Computed values

| Compound | Symmetry | Case | Theory | Remark | Result |
|---|---|---|---|---|---|
| La₂Al₃Ge₄ | Cmce, No. 64 | at the r2SCAN equilibrium geometry, lattice constants ordered a < c < b | r²SCAN + SOC | - | ballistic conductance per unit area across the (111) plane 0.313 ×10¹⁵ S/m² |
| dissociation of aqueous C₄H₁₄N₃⁺ into H⁺ and C₄H₁₃N₃ | - | ligand, in any protonation state: diethylenetriamine | r²SCAN-D4/SMD//B3LYP-D4 with 12 explicit outer waters | the method's mean absolute error on like measurements is 2.0 log units | pK_a at 25 °C 7.5 |
| Al₃Hf | I4/mmm, No. 139 | Hf(Al), Al 2b site, D0_22 structure | LAK + defect scattering theory | not checked against measurements; spin-orbit coupling would change it | average residual resistivity per at.% over crystal directions, dilute limit 7.43 μΩ cm per at.% |
| aqueous oxidation of the Si-Si bond of SiH2(OH)-SiH2CH3 (a cluster model of carbon-doped silicon) by peracetic acid | - | stepwise oxidation mechanism, 3 additional explicit waters, etchant concentration 1 mol/L | r²SCAN-D4/SMD//B3LYP-D4 | this method missed its lab check; the change with temperature is unreliable | base-10 logarithm of the per-bond Eyring rate in s⁻¹ at 80 °C and an etchant concentration of 1 mol L⁻¹ 2.2 |
| a-InGaZnO (In:Ga:Zn = 2:2:1) | - | O atom (bonded to 1 Ga and 2 Zn; to 1 Ga and 3 Zn without the defect; 1.49 Å from the defect) at interstitial H (charge +1; as a hydroxyl; nearest metals Ga at 2.3 Å, Ga at 2.3 Å, Zn at 2.4 Å, Zn at 2.5 Å and In at 2.6 Å) | r2SCAN | such values missed their lab check; a learned potential made the glass; includes a lasting rearrangement of the glass; the sign means little, as η is near 1 | ¹⁷O QCC (C_Q) -3.42 MHz; EFG asymmetry parameter η 0.93 |
| T-phase (P42/nmc) HfO₂ (101) film with 6 layers of metal ions and vacuum on both sides | - | indexed on a 3.6 × 3.6 × 5.2 Å cell, bare, doped with 1 Nb for Hf and 1 N for O per 45 Å² cell, dopants in the second cation layer | PBEsol on r²SCAN+rVV10 geometries | not checked against measurements; the doped film is only metastable | solution energy (taking up monoclinic NbON and giving off monoclinic HfO2) 0.453 eV per Nb; vacuum-level offset of the doped film minus that of the undoped film (dopant-side face relative to the opposite face) 0.00 eV |
| H-passivated Si(100)-2×1 with each dimer atom bonded to one H | - | HfCl4 adsorbed, cell footprint 1.18 nm², gas pressure set to 10 Pa | transition-state theory on r²SCAN+rVV10 | not checked against measurements | log10 of the fractional coverage of physisorbed or chemisorbed intact molecules in equilibrium with the gas at 250 °C, not counting reactions -8.8 |
| the reaction SiI4* → SiI3* + I* on Si-terminated ZrSi2(021) (axes c < a < b) | - | - | rev-vdW-DF2 | not checked against measurements | reaction energy for separately adsorbed reactants and products -1.14 eV |
| the reaction TiCpCl3* → TiCpCl2* + Cl* on Si-terminated C54-TiSi2(111) precovered with 18.4 Si per nm² | - | 1.36 nm² cell | r²SCAN+rVV10//rev-vdW-DF2 | the same calculation in rev-vdW-DF2 missed its lab check on clean surfaces' barriers; the surface itself rearranges; the layer rearranges into a lower form than its reference; the layer is metastable; only an estimate, as no saddle converged; a reactant or product has no intact minimum | ETS relative to the gas-phase reactant -1.23 eV; difference in gas-referenced transition-state energy between the covered and clean surfaces (covered − clean) -1.06 eV |
| Ru2Si | Pnma | Si on Ru's site, the 4c Ru site whose nearest neighbor is Si at 2.44 Å | RPBE + defect scattering theory | not checked against measurements | average residual resistivity per at.% over crystal directions, dilute limit 58.0 μΩ cm per at.% |
| amorphous HfO2 with 6.7 OH per nm² | - | reaction [C6H5N]H* + HfCp2Me2 → [C6H5N]Hf(C5H5)2Me* + CH4 (HfCp2Me2 = bis(cyclopentadienyl)dimethylhafnium) at a full inhibitor layer of aniline (bound by aniline + OH* → C6H6N* + H2O; 4.2 per nm²), less one molecule per cell,, 1.19 nm² cell | optB88-vdW//r²SCAN+rVV10 | not checked against measurements; one patch of a glass that a learned potential made | apparent activation energy relative to the separated reactants 0.74 eV; Ea from the adsorbed state 1.71 eV; ΔEr for forming the adsorbed products from the non-interacting reactants -0.25 eV; E(separated products) − E(separated reactants) -0.94 eV |
| single Cu adatom at an A-type step on Cu(111) with Al in every other edge site | - | - | RPBE | the same calculation in r2SCAN+rVV10 missed its lab check on metal adatoms; the added element's arrangement is assumed | adatom adsorption energy at the lower step edge, referenced to the isolated atom (negative if bound) -2.916 eV |